Computed values

[rev-vdW-DF2] interstitial B atom beneath the θ-CuAl2(001) surface with Al termination, 1.4 B nm⁻², minimum-energy site for 2.15 Å ≤ depth ≤ 4.3 Å: lowest of three vibrational eigenfrequencies with only the B atom free to move = 376 cm⁻¹, B local vibrational mode (LVM) frequency, middle of three, host frozen = 397 cm⁻¹, ν_max(B) (highest of 3 modes, fixed host) = 655 cm⁻¹
[r2SCAN] amorphous InGaZnO4 with a low mass density of 5.24 g cm⁻³, O atom (bonded to 3 In; 3.52 Å from the defect) at interstitial H (charge -1; as H on metal; nearest metals In at 1.9 Å, In at 2.1 Å, Ga at 3.1 Å, Zn at 3.3 Å and Zn at 3.5 Å) (remark: not checked against measurements; a learned potential made the glass; usually not the lowest form at this charge; without the cell's charged background, about 0.2 eV higher per unit of positive charge; with the core hole its sign may differ): initial-state O 1s core-level shift (CLS) from the mean O binding energy in the defect-free film = -0.46 eV, initial-state chemical shift of the O 1s XPS binding energy from the same atom's defect-free value = -0.08 eV
[PBE0-D3(BJ)//ωB97X-D3(BJ)] gaseous MoF2(OH), name: difluoro(hydroxo)molybdenum (remark: not checked against measurements): vertical IP = 9.34 eV, adiabatic ionization energy (AIE) = 8.68 eV, E(neutral) − E(anion) with both at the neutral equilibrium geometry = 0.72 eV
[r²SCAN+rVV10] Ir(111) with one in four surface atoms substituted by In (remark: the added element's arrangement is assumed): WF = 4.89 eV
[r²SCAN+rVV10] tetragonal (P42/nmc) Hf0.5Zr0.5O2 with La on 6.25% of the cation sites and compensating vacancies on 1.56% of the O sites, stress-free, one quasi-random Hf15Zr15La2O63 cell (remark: the tetragonal cell is distorted, and is tetragonal only on average; the atoms moved further after the cell was relaxed, which leaves some stress): cell volume per cation = 34.03 Å3
[ωB97M-V//ωB97X-D3(BJ)] gas-phase dissociative electron attachment e⁻ + Et2O → CH3CH2OCH2CH2⁻ (as loosely held pieces) + H, parent molecule: diethyl ether (remark: not checked against measurements): 0 K thermochemical threshold energy = 3.19 eV
[CCSD(T)//ωB97X-D3(BJ)] BHCl + F channel of gas-phase BHFCl dissociation (remark: not checked against measurements): BDE at 0 K = 7.21 eV
[r²SCAN+rVV10//rev-vdW-DF2] the reaction CH3CHCH2* → CH3CHCH* + H* on Ru(10-11) (remark: the same calculation in rev-vdW-DF2 missed its lab check): energy barrier for the surface reaction from the adsorbed initial state = 0.33 eV, transition-state level on the energy profile, with the gas-phase reactant as zero = -1.58 eV
[r²SCAN on r²SCAN+rVV10 geometries] am-SiO2 with a surface OH concentration of 4.1 per nm², reacted HfCp(NMe2)3 (turned into C11H24HfN3 (with H from the slab, on O)), 0.69 nm⁻² coverage (remark: one small patch, and a learned potential made the glass; the surface is metastable, as it has a lower form; other products may be lower): ΔVL on adsorption with respect to the adsorbate-free substrate = -0.48 eV
[r²SCAN-D4//PBE0-D3(BJ)] gas-phase reaction Li(dmp) → Li + dmp, dmp: 3-dimethylaminopropyl (remark: not checked against measurements): BDE at 298 K = 213.2 kJ mol⁻¹
[PBE0-D3(BJ)//ωB97X-D3(BJ)] the gas-phase dissociative electron attachment e⁻ + Ni(PF3)4 → Ni(PF3)3⁻ + PF3 (remark: not checked against measurements): 0 K thermochemical threshold energy = -0.18 eV
[HSE06 ΔSCF] all-amorphous Al2O3-on-InGaZn4O7 stack, Al atom (bonded to 4 O at 1.74 to 1.96 Å; 1.7 Å from the defect's centre; 3.4 Å into the amorphous Al2O3 from the interface) at an O vacancy (charge 0; 5.1 Å into the amorphous Al2O3 from the interface) in a stack (remark: atoms' shifts narrowly missed their lab check; one small model of the interface; the frozen core made Al's shifts 12% off in test molecules): Al 2p CLS vs. mean BE inside defect-free a-Al2O3 = -1.02 eV
[rev-vdW-DF2] (110) face of bare tungsten, ordered monolayer of the alcohol C4H10O (R-OH → RO* + ½ H2, R = butyl), grafting density 4.72 molecules/nm², 1 per simulation cell (remark: this kind of calculation missed its lab check; such tilts were far too large): tail tilt angle θ from the surface normal = 40 deg
[ωB97M-V//ωB97X-D3(BJ)] reaction RuBr(g) → Ru(g) + Br(g) (remark: not checked against measurements; an atom's spin-orbit lowering may be too small): BDE at 0 K = 3.39 eV
[rev-vdW-DF2 on r²SCAN+rVV10 geometries] one chromium atom on an unsupported 1H-WSe2 monolayer with a pair of selenium vacancies stacked directly above one another in the two faces (remark: not checked against measurements; the top is a crossing of two electronic states; assumes that the spin changes freely): through-sheet diffusion barrier from where the atom lands = 1.62 eV
[r2SCAN] amorphous InGaZnO_x (In/Ga/Zn molar ratio 1/2/1), O atom (bonded to 1 In, 2 Ga and 1 Zn; 3.39 Å from the defect) at an O vacancy holding one H (charge -1; as H on metal; the missing O was bonded to 1 In, 2 Ga and 1 Zn; nearest metals Ga at 1.6 Å, In at 1.8 Å, Ga at 2.1 Å, Zn at 2.6 Å and Zn at 3.6 Å) (remark: such values missed their lab check; a learned potential made the glass; metals trap two of the electrons, and in HSE06 such forms are almost never as stable as charge +1): ¹⁷O NMR quadrupolar coupling parameter C_Q = -1.97 MHz, EFG asymmetry parameter η = 0.52
[r²SCAN+rVV10] 6-cation-layer unsupported (112) slab of anatase TiO2 (space group I41/amd), each face losing 1 O per 29 Å² and gaining 2 Cl for every O lost (remark: not checked against measurements): average bond distance of surface chlorine coordinated by 1 cation = 2.23 angstrom, average atoms-in-molecules (AIM) charge per surface Cl atom bonded to 1 cation = -0.52 e, ⟨d_M–Cl⟩ for surface μ_2-Cl = 2.42 angstrom, Bader partial charge averaged over surface chlorine atoms bridging 2 cations = -0.58 e, ⟨d_M–O⟩ for surface μ_2-O = 1.79 angstrom, Bader partial charge averaged over surface oxygen atoms bridging 2 cations = -0.98 e
[HSE06 on r²SCAN+rVV10 geometries] Gd-doped zinc-blende Al0.75Sc0.25N (12.5% of cations replaced), σ = 0, single SQS configuration, Al30Sc12Gd6N48 (remark: this method missed its lab check; 4f levels left out): calculated VBM–CBM gap (counting any defect levels) = 3.66 eV
[PBEsol] Nb2B3 (No. 63) (remark: not checked against measurements): G/A (ballistic) across (111) = 0.738 ×10¹⁵ S/m², mean ballistic G/A, averaged over all planes = 0.706 ×10¹⁵ S/m²
[DD-PBE0 on r²SCAN geometries] densified a-SiO2 with one extra Cu atom, averaged over cells with only the lowest-energy site of each counted (remark: not checked against measurements; the glass is a bond-switching model): (2+/+) charge transition level above the VBM = 3.23 eV, (+/−) charge transition level above the VBM = 6.92 eV
[r2SCAN] silicon-I, nearest-neighbor Al_Si–O_i pair, charge +1, C2v symmetry, local vibrational mode: the 3rd highest of 3: ω_harm = 537 cm⁻¹, harmonic mode frequency ω (64-site supercell, Brillouin zone sampled at one point) = 544 cm⁻¹
[B2GP-PLYP-D3(BJ)//ωB97X-D3(BJ)] gaseous W(CO)2(NH3)⁺, quartet, cation of: amminedicarbonyltungsten: electronic energy difference E(doublet) − E(quartet) = 0.11 eV
[B2GP-PLYP-D3(BJ)//ωB97X-D3(BJ)] gas-phase dissociation NMe2Pr → nPr + NMe2, parent molecule: N,N-dimethylpropylamine (remark: not checked against measurements): BDE at 0 K = 3.20 eV
[r2SCAN] β-Si3N4 (P63/m), vacancy of N next to interstitial H, charge -2, Cs symmetry, local vibrational mode: the only one, mainly a stretch of Si-H: fraction of the mode's kinetic energy localized on the defect's H atom = 0.97, mode KE fraction on one Si (1.54 Å from defect H) = 0.02, angle between the c axis and the displacement of the defect H atom = 90 deg
[DD-PBE0 on HSE06 geometries] monoclinic gallium(III) oxide, Ni_Ga, charge -1, spin 1, on the Ga site with 6 O at a mean 2.00 Å, about Cs symmetry, nucleus: O with 2 Ga at 1.80 Å and 1 Ni at 2.01 Å, 2.01 Å from the atom with the most spin: ¹⁷O Fermi contact term = -28.5 MHz, anisotropic part b of the ¹⁷O hyperfine interaction (A∥ = a_iso + 2b) = -3.30 MHz, oxygen-17 quadrupole coupling constant (QCC) = 6.50 MHz, atomic spin population (Voronoi partitioning) = 0.029 electrons
[ωB97X-D3(BJ)] gaseous CHFBrI⁺, doublet, rearranged, cation of: bromofluoroiodomethane: C–H interatomic distance = 1.088 angstrom, C–F interatomic distance = 1.311 angstrom, C–Br interatomic distance = 1.927 angstrom, C–I interatomic distance = 2.140 angstrom
[r²SCAN+rVV10] free-standing (001) slab of antipolar orthorhombic (Pbca) ZrO2 with 6 cation layers, Miller indices based on a 10.1 × 5.3 × 5.1 Å unit cell, relaxed in-plane lattice constants, areas taken before relaxation, unpassivated (remark: not checked against measurements): bond length averaged over cation layer 1 as counted from each of the two surfaces = 2.065 angstrom, bond length averaged over cation layer 2 as counted from each of the two surfaces = 2.146 angstrom, bond length averaged over cation layer 3 as counted from each of the two surfaces = 2.148 angstrom
[a collision-limit estimate on CCSD(T)//PBE0-D3(BJ)] the gas-phase reaction PMeCl2 → PCl2 + Me (remark: not checked against measurements): log10 of an upper bound on the high-pressure rate constant in s⁻¹ at 200 °C = -13.8, log10 of an upper bound on the high-pressure rate constant in s⁻¹ at 300 °C = -8.2, log10 of an upper bound on the high-pressure rate constant in s⁻¹ at 400 °C = -4.3
[r2SCAN] a-InGaZnO (In:Ga:Zn = 2:1:3) with one O atom replaced by N, site average (remark: a learned potential made the glass; not checked against measurements, and a related check on crystals missed; a single hole may be bound too weakly): effective electron–electron correlation energy U = 0.25 eV
[rev-vdW-DF2//r²SCAN+rVV10] bare cobalt(0001), MoCl5 adsorbed, slab cell with a surface area of 0.84 nm² (remark: this method missed its lab check on desorption; the adsorbed molecule has a nearly broken bond): adsorption energy for molecular (undissociated) adsorption, negative if favourable = -3.93 eV
[ωB97X-D3(BJ)] gaseous Ir(PF3)3⁺, singlet, cation of: tris(trifluorophosphine)iridium: smallest iridium–phosphorus internuclear separation (central atom to ligand) = 2.110 angstrom, longest Ir(center)–P(ligand) distance = 2.279 angstrom, P-Ir-P bond angle (min.) = 90 deg, ∠(P–Ir–P)_max = 177 deg
[B2GP-PLYP-D3(BJ)//ωB97X-D3(BJ)] the gas-phase dissociative ionization e⁻ + SiCl2(OtBu) → SiCl(OtBu)⁺ + Cl + 2 e⁻ (remark: not checked against measurements): 0 K thermochemical threshold energy = 11.34 eV